La2Rh3Ge (space group R-3m), neutral B interstitial, 24-atom cell, from the pure elements by PET-OMat-S (machine-learned potential) -> defect formation energy 1.67 eV
In1 N7 Sc6 (space group R3̄, no. 148), neutral Sc vacancy (V_Sc), vs. pure elements, 28 atoms/cell by BLYP (remark: doubtful: it includes the strain energy of another functional's geometry) -> defect formation energy 8.61 eV
6R-calcium disilicide (space group R3̄m, no. 166), neutral Si vacancy (V_Si) (site 1 of 2), 24-atom supercell, Si-rich conditions by PET-OMAD-S (machine-learned potential) -> defect formation energy 0.44 eV
Hf1 Mg1 O7 Ti2 (space group C2, no. 5), neutral Ti self-interstitial (Tiᵢ), vs. pure elements, 33 atoms/cell by AM05 (remark: doubtful: it includes the strain energy of another functional's geometry) -> defect formation energy 2.05 eV
Nb1 S7 Se1 W3 (space group P3m1, no. 156), neutral S vacancy (V_S) (site 3 of 7), vs. pure elements, 36 atoms/cell by rev-vdW-DF2 -> defect formation energy 3.57 eV
Ni3 Ta1 (space group P6₃/mmc, no. 194), neutral Ta vacancy (V_Ta), 24-atom supercell, Ni-rich conditions by LDA (remark: doubtful: it includes the strain energy of another functional's geometry) -> defect formation energy 1.68 eV
Ga2 Mg2 Pt3 (space group R3̄m, no. 166), neutral Ga self-interstitial (Gaᵢ), vs. pure elements, 28 atoms/cell by HSE06 (remark: doubtful: it includes the strain energy of another functional's geometry) -> defect formation energy 0.97 eV
Fe1 Ga1 Pt2 (space group I4/mmm, no. 139), neutral antisite Ga on the Pt sublattice (Ga_Pt), vs. pure elements, 32 atoms/cell by PBEsol -> defect formation energy 0.95 eV
Ni2 Si1 Sr1 (space group Pmmn, no. 59), neutral Ni vacancy (V_Ni), vs. pure elements, 32 atoms/cell by HSE06 (remark: doubtful: it includes the strain energy of another functional's geometry) -> defect formation energy 1.25 eV
Ag1 Pd1 S4 V2 (space group P3̄m1, no. 164), neutral antisite vanadium on the Ag sublattice, vs. pure elements, 32 atoms/cell by r2SCAN (remark: doubtful) -> defect formation energy 0.80 eV
Br1 I2 K1 Sr1 (space group Cmcm, no. 63), neutral antisite Sr on the I sublattice (Sr_I), vs. pure elements, 30 atoms/cell by r2SCAN -> defect formation energy 5.36 eV
Pt4 Sc2 Si3 Zn1 (space group P4̄m2, no. 115), neutral antisite Si on the Pt sublattice (Si_Pt) (site 2 of 3), vs. pure elements, 30 atoms/cell by MACE-MPA-0 (machine-learned potential) -> defect formation energy 1.73 eV
Ca5 In1 Si2 (space group Fmmm, no. 69), neutral N in an interstitial position (Nᵢ), vs. pure elements, 32 atoms/cell by MS0 (remark: doubtful: it includes the strain energy of another functional's geometry) -> defect formation energy -1.04 eV
Ga1 In5 P2 Sb4 (space group Pmm2, no. 25), neutral In vacancy (V_In) (site 5 of 5), vs. pure elements, 24 atoms/cell by HSE06 (remark: doubtful: it includes the strain energy of another functional's geometry) -> defect formation energy 3.33 eV
Cl6 K1 Na2 Y1 (space group R3, no. 146), neutral antisite Y on the Na sublattice (Y_Na) (site 2 of 2), vs. pure elements, 30 atoms/cell by r2SCAN+D3(BJ) -> defect formation energy 2.20 eV
Ge3 Sb2 Se1 Te5 (space group Cm, no. 8), neutral Te vacancy (V_Te) (site 5 of 5), vs. pure elements, 33 atoms/cell by r2SCAN-L (remark: doubtful: it includes the strain energy of another functional's geometry) -> defect formation energy 1.98 eV
Al2 Se5 (space group C2/m, no. 12), neutral Se vacancy (V_Se) (3-fold site), 42-atom supercell, Se-rich conditions by HSE06+D3(BJ) (remark: doubtful: it includes the strain energy of another functional's geometry) -> defect formation energy 3.86 eV
MgMnBi2S4Cl2 (space group C2/m), neutral Cl vacancy, 30-atom cell, from the pure elements by PET-OMat-S (machine-learned potential) (remark: not the ground state) -> defect formation energy 2.78 eV
Al2 Cu1 Ni1 (space group Cm, no. 8), neutral Al vacancy (V_Al) (next to 9 Al and 3 Ni), vs. pure elements, 36 atoms/cell by r2SCAN -> defect formation energy 1.52 eV
Al2 Mo1 (space group Cmcm, no. 63), neutral antisite Al on the Mo sublattice (Al_Mo), 36-atom supercell, Al-rich conditions by r2SCAN -> defect formation energy 0.42 eV
Al2 Cu2 Ni1 (space group R3m, no. 160), neutral antisite Al on the Cu sublattice (Al_Cu) (next to 3 Al, 6 Cu and 3 Ni), vs. pure elements, 35 atoms/cell by HSE06 (remark: doubtful: it includes the strain energy of another functional's geometry) -> defect formation energy -0.89 eV
Ag12 Al1 Zn3 (space group P4/mmm, no. 123), neutral C in an interstitial position (Cᵢ), vs. pure elements, 32 atoms/cell by r2SCAN -> defect formation energy 3.19 eV
Cd1 O8 Sc4 Zn1 (space group F4̄3m, no. 216), neutral O vacancy (V_O) (next to 1 Cd and 3 Sc), vs. pure elements, 28 atoms/cell by r2SCAN -> defect formation energy 5.19 eV
Hg1 Se6 Sn5 (space group C2/m, no. 12), neutral Sn vacancy (V_Sn) (site 1 of 3), vs. pure elements, 36 atoms/cell by PBEsol -> defect formation energy 0.65 eV
Hf1 Si2 Ta1 W2 (space group Fmm2, no. 42), neutral Hf vacancy (V_Hf), vs. pure elements, 36 atoms/cell by PBEsol -> defect formation energy 2.57 eV
Ag4 Al3 (space group Immm, no. 71), neutral Ag vacancy (V_Ag) (next to 7 Ag and 5 Al), 35-atom supercell, Ag-rich conditions by r2SCAN -> defect formation energy 0.71 eV
MgZn3SeTe3 (space group Pmm2), neutral Zn-on-Mg antisite, 32-atom cell, from the pure elements by LDA (remark: doubtful: it includes the strain energy of another functional's geometry) -> defect formation energy 1.05 eV
Hf1 K2 Se4 Sn1 (space group P2/m, no. 10), neutral K vacancy (V_K) (site 2 of 2), vs. pure elements, 32 atoms/cell by HSE06 (remark: doubtful: it includes the strain energy of another functional's geometry) -> defect formation energy 1.82 eV
Hf6MnSn2 (space group P-62m), neutral Hf vacancy (13-fold site), 27-atom cell, from the pure elements by rVV10 (remark: doubtful: it includes the strain energy of another functional's geometry) -> defect formation energy 1.95 eV
Co2Mn3O8 (space group C2/m), neutral Mn-on-Co antisite, 26-atom cell, from the pure elements by r2SCAN -> defect formation energy -1.70 eV
Pd6 Sb4 Sr1 (space group P6̄m2, no. 187), neutral Pd vacancy (V_Pd) (11-fold site), vs. pure elements, 33 atoms/cell by SevenNet-l3i5 (machine-learned potential) -> defect formation energy 0.82 eV
Ca1 N4 Si2 Zn1 (space group I4̄, no. 82), neutral Si vacancy (V_Si) (site 1 of 2), vs. pure elements, 40 atoms/cell by r2SCAN+D3(BJ)-ATM -> defect formation energy 10.04 eV